Relaxed structures from a DFT study of the reaction SiH3N(CH3)2* → SiH2N(CH3)2* + H* on Si-terminated tetragonal WSi2(112) precovered with 8.0 Cl per nm²

They can include metastable forms and reference structures, such as a clean host or a free molecule. Learned potentials proposed many of the starting structures, and made any amorphous part.

A slab (Cl10Si60W24), relaxed in rev-vdW-DF2 with the first 48 atoms held:
94
Lattice="12.8777 0 0 -3.2607 9.6582 0 0 0 27.5" pbc="T T F"
Si 3.079 3.092 6
Si 9.518 3.092 6
Si -0.154 6.311 6
Si 6.285 6.311 6
Si 3.051 9.531 6
Si 9.49 9.531 6
Si 5.51 2.3 6.67
Si 11.949 2.3 6.67
Si 2.276 5.519 6.67
Si 8.715 5.519 6.67
Si -0.957 8.739 6.67
Si 5.482 8.739 6.67
W 1.479 1.485 7.322
W 7.918 1.485 7.322
W 4.685 4.705 7.322
W 11.124 4.705 7.322
W 1.451 7.924 7.322
W 7.89 7.924 7.322
Si 3.887 0.671 7.973
Si 10.326 0.671 7.973
Si 0.654 3.89 7.973
Si 7.093 3.89 7.973
Si 3.86 7.109 7.973
Si 10.299 7.109 7.973
Si 3.085 3.098 8.643
Si 9.524 3.098 8.643
Si -0.148 6.317 8.643
Si 6.29 6.317 8.643
Si 3.057 9.537 8.643
Si 9.496 9.537 8.643
W 5.493 2.283 9.294
W 11.932 2.283 9.294
W 2.26 5.503 9.294
W 8.699 5.503 9.294
W -0.973 8.722 9.294
W 5.465 8.722 9.294
Si 1.462 1.468 9.946
Si 7.901 1.468 9.946
Si 4.668 4.688 9.946
Si 11.107 4.688 9.946
Si 1.435 7.907 9.946
Si 7.874 7.907 9.946
Si 3.893 0.676 10.616
Si 10.332 0.676 10.616
Si 0.66 3.896 10.616
Si 7.099 3.896 10.616
Si 3.866 7.115 10.616
Si 10.304 7.115 10.616
W 3.067 3.082 11.218
W -0.152 6.309 11.245
W 9.501 9.532 11.248
W 9.515 3.104 11.273
W 6.271 6.314 11.254
W 3.045 9.515 11.26
Si 11.904 2.318 11.892
Si 2.33 5.46 11.883
Si 8.725 5.486 11.915
Si -0.946 8.71 11.912
Si 5.474 8.737 11.889
Si 5.471 2.336 12.026
Si 11.141 4.728 12.589
Si 7.875 1.489 12.685
Si 7.856 7.913 12.74
Si 1.404 8.017 12.675
Si 1.44 1.465 12.762
Si 4.646 4.656 12.847
W 10.362 0.708 13.14
W 0.646 3.899 13.146
W 3.882 0.721 13.214
W 7.172 3.949 13.207
W 10.334 7.136 13.162
W 3.906 7.155 13.211
Si 6.232 6.338 13.805
Si 9.434 9.454 13.84
Si 2.983 3.164 13.859
Si 3.049 9.588 13.851
Si 1.579 6.105 14.084
Si 9.249 2.773 14.227
Si -0.649 2.13 14.487
Si -0.751 5.879 14.507
Si 8.553 5.889 14.515
Si -1.027 8.921 14.523
Si 5.44 9.001 14.516
Si 4.582 1.559 15.47
Cl 6.165 3.212 15.461
Cl 3.103 6.454 15.628
Cl 9.324 2.827 16.325
Cl -0.35 1.927 16.534
Cl -0.883 5.441 16.538
Cl 8.341 6.132 16.571
Cl 5.532 8.744 16.574
Cl -1.208 8.847 16.591
Cl 3.28 2.586 16.786
Cl 5.525 0.293 16.859
